Calculations on orthorhombic HfZr2CoCu2Al3 (#38) with r2SCAN meta-GGA yield an interband ε2 at 3 eV of 14 and an interband ε2 at 5 eV of 8.1. Calculations on orthorhombic RhPt2Cu (#65) with r2SCAN meta-GGA yield a mean Bader atomic volume of rhodium of 13.6 Å³, a mean Bader atomic volume of platinum of 16.2 Å³ and a mean Bader atomic volume of copper of 10.2 Å³. Calculations on monoclinic Rb3KTl2F6 (#12) with r2SCAN meta-GGA yield an average Bader charge of Rb of 0.88 e, an average Bader charge of K of 0.88 e, an average Bader charge of Tl of 0.82 e and an average Bader charge of F of -0.86 e. With r2SCAN+U, we obtain for Sr4MnF10 (I4/m) a bulk modulus B of 81 GPa. With r2SCAN meta-GGA, we obtain for orthorhombic V4MoRu3 (#47) a shear modulus μ of 110 GPa, an E of 289 GPa, a Poisson's ratio σ of 0.31, a density of 9.21 g/cm^3, a K of 254 GPa and a universal anisotropy index (5G_V/GR + KV/KR − 6) of 0.06. Calculations on tetragonal BaMgO2 (#129) with r2SCAN shifted to the HSE06 gap yield a zero-frequency electronic refractive index of 1.87, a high-frequency dielectric constant ε∞ of 3.48, a real refractive index (589 nm) of 1.90, a long-wavelength Δn of 0.047, a birefringence at a wavelength of 589 nm of 0.051 and an Abbe number Vd of 39. Calculations on trigonal SrSnVF6 (#163) with r2SCAN+U yield a per-atom electron population of the occupied F(2p) states of 5.7 and a DOS-weighted average of E − E_VBM over occupied F 2p states of -6.05 eV. Calculations on monoclinic TlThSe2Cl (#11) with r2SCAN+rVV10 shifted to the HSE06 gap yield a zero-frequency electronic refractive index of 2.41, a high-frequency dielectric constant ε∞ of 5.82, a real refractive index (589 nm) of 2.60, a long-wavelength Δn of 0.230, a birefringence at a wavelength of 589 nm of 0.314 and an Abbe number Vd of 9.6. With r2SCAN+U+rVV10 shifted to the HSE06 gap, we obtain for monoclinic RbMgVCl6 (#5) a n(589 nm) at 23° from c of 1.70, a real part of the refractive index at 589 nm with the electric field 23° off the a axis of 1.72 and a nb(589 nm) of 1.72. With r2SCAN meta-GGA, we obtain for Hf6CoTe2 (P-62m) a Hf 5d projected DOS at the Fermi level (states/eV per Hf atom) of 0.57, a Co 3d projected DOS at the Fermi level (states/eV per Co atom) of 0.47, a Te 5s projected DOS at the Fermi level (states/eV per Te atom) of 0.010 and a Te 5p projected DOS at the Fermi level (states/eV per Te atom) of 0.036. With r2SCAN+U, we obtain for monoclinic VOF2 (#9) a net spin moment of 0.08 μB/atom. Calculations on cubic La3Pt3Bi4 (#220) with r2SCAN+rVV10 yield a magnitude of CQ(Bi) of 459 MHz and a frequency of the uppermost Bi NQR line of 76.5 MHz. With r2SCAN+U, we obtain for cubic Ba2CeNpO6 (#225) a cell volume per atom of 17.6 A^3/atom. With r2SCAN meta-GGA, we obtain for hexagonal Ti3Ni2Al3 (#189) a bare conduction-electron plasma energy Ep of 2.92 eV, a minimum unscreened plasma energy over polarizations of 2.22 eV, a ħω of the lowest plasmon of 16.10 eV, a plasmonic quality factor −ε1/ε2 at 633 nm of 0.22, an αs (opaque sample) of 39 % and a visible light transmittance of a 10 nm film of 21 %. Calculations on monoclinic Tl2Ce2US6 (#12) with r2SCAN+rVV10 yield a largest spin magnetic moment in an atom-centered sphere of 1.91 Bohr magnetons. With r2SCAN meta-GGA, we obtain for hexagonal Sc2Ir12P7 (#174) an average Bader charge of Sc of 1.73 e, an average Bader charge of Ir of -0.35 e and an average Bader charge of P of 0.11 e. Calculations on monoclinic Rb2CrU2Se6 (#12) with r2SCAN+rVV10 yield a Cr–Se nearest-neighbor distance of 2.64 angstrom, a U–Se nearest-neighbor distance of 2.86 angstrom and a Rb–Se nearest-neighbor distance of 3.40 angstrom. Calculations on Ca3Mg2Au2P4 (P-3m1) with HSE06 hybrid DFT yield a calculated smallest direct gap of 0.15 eV, a calculated band gap with SOC of 0.16 eV and a calculated smallest direct gap including spin–orbit coupling (SOC) of 0.16 eV. With r2SCAN meta-GGA, we obtain for orthorhombic Ta6Ru5Pd (#71) a cell volume per atom of 15.8 A^3/atom. Calculations on monoclinic SrAu2BiSb (#11) with r2SCAN+rVV10 yield a per-atom electron population of the occupied Sb(5s) states of 1.8, a centre of gravity of the occupied Sb 5s states with respect to the Fermi energy of -9.90 eV, a per-atom electron population of the occupied Sb(5p) states of 4.0 and a centre of gravity of the occupied Sb 5p states with respect to the Fermi energy of -3.42 eV. With r2SCAN meta-GGA, we obtain for tetragonal Mg3Ag2Sn (#123) (remark: metallic, and in good metals electrons carry most of the heat) a ratio of bulk modulus to shear modulus of 3.76, a longitudinal sound velocity of 3.80 km/s, a vt of 1.69 km/s, a Debye velocity of 1.90 km/s, a Debye temperature TD of 209 K and a κ_min of 0.54 W/m·K. Calculations on orthorhombic Ba2SbTeSe5 (#36) with HSE06 hybrid DFT yield a calculated band gap with SOC of 0.00 eV. Calculations on monoclinic AgMoO3F (#11) with r2SCAN shifted to the HSE06 gap yield a n(589 nm) at 12° from c of 2.18, a nb(589 nm) of 2.37 and a real part of the refractive index at 589 nm with the electric field 16° off the a axis of 2.61. With r2SCAN meta-GGA, we obtain for monoclinic TaNiRu (#8) a cell volume per atom of 14.0 A^3/atom. With r2SCAN meta-GGA, we obtain for monoclinic Ba8RhAu2Zn (#10) a Ba–Rh nearest-neighbor distance of 3.06 angstrom, a Ba–Au nearest-neighbor distance of 3.28 angstrom and a Ba–Zn nearest-neighbor distance of 3.34 angstrom. With r2SCAN meta-GGA, we obtain for orthorhombic Fr2PdP2 (#63) a r2SCAN Eg w/o SOC of 1.05 eV. Calculations on monoclinic W2Co3Ir3 (#6) with r2SCAN meta-GGA yield a bulk modulus B of 294 GPa. With r2SCAN meta-GGA, we obtain for monoclinic Cr2Ru5 (#15) a Cr–Ru nearest-neighbor distance of 2.60 angstrom and a distance between nearest ruthenium atoms of 2.60 angstrom. Calculations on tetragonal Nb2Ru5CuB2 (#127) with r2SCAN meta-GGA yield a real permittivity ε′ at 633 nm of 11 and an optical dielectric constant (imaginary part, 633 nm) of 32. With r2SCAN+rVV10, we obtain for Na2Tl3GaBr6 (C2/m) a per-atom electron population of the occupied Br(4p) states of 5.5 and a DOS-weighted average of E − E_VBM over occupied Br 4p states of -2.44 eV. With r2SCAN meta-GGA, we obtain for CaCu3Ga2Ta2O12 (Pn-3) an E_above_hull of 47 meV atom⁻¹, an energy of cohesion of 5.66 eV/atom, a density of 7.40 g/cm^3 and a formation energy per atom including spin-orbit coupling of -2.185 eV/atom. With r2SCAN meta-GGA, we obtain for tetragonal Ba2Pt4Ga3Sb (#115) an enthalpy of formation of -0.88 eV/atom.